## AuInSn (Cm)
WC results
remark: doubtful
⟨v_F⟩: 10.59 10⁵ m/s